Q: What does MS0 give for Au₃F₇Si [#8]?
A: The computed min. direct gap is 0.667 eV.

Task: estimate the B1WC result for Ga2Al2PAs3 [Amm2].
Answer: computed min. direct gap 1.916 eV

Q: What does LDA give for ordered Mg₀.₅Zn₀.₅Te [#26] ((100) biaxial strain, ε = +2.4%)?
A: The computed min. direct gap is 1.188 eV.

Q: What does SCAN give for BaPb₃S₄ [#65]?
A: The computed min. direct gap is 1.154 eV.

Q: What does HSE give for CdPb₂S₃ [#63]?
A: The computed min. direct gap is 1.457 eV.

Q: What does TPSSh give for GeI₆InSb [#149]?
A: The computed min. direct gap is 1.612 eV.

Q: What does r²SCAN give for CuS₇Y₃Zr [#186]?
A: The computed min. direct gap is 1.983 eV.

Q: What does LC-ωPBE give for HgZnSe2 [P3m1]?
A: The computed min. direct gap is 5.150 eV.

Q: What does HSE give for CsRb3Tl2Ag2Te4 [Pm]?
A: The computed min. direct gap is 2.047 eV.

Task: estimate the GAM result for SrMg2O3 [Immm] (on the lattice of BaMg2O3).
Answer: computed min. direct gap 2.871 eV

Q: What does HSE06+D3(BJ) give for ordered Hf₀.₈Ti₀.₂S₁.₂Se₀.₈ [#156]?
A: The computed min. direct gap is 1.018 eV and the harmonic mean of the directional hole effective masses is 0.256 m_e.

Q: What does r²SCAN give for Al4PAs3 [Amm2] (at 4 GPa)?
A: The computed min. direct gap is 1.680 eV.